Computed values

At the B2GP-PLYP-D3(BJ)//ωB97X-D3(BJ) level, gaseous SiF4 (name: silicon tetrafluoride) (remark: the ion is at best metastable) shows an adiabatic EA of -0.42 eV.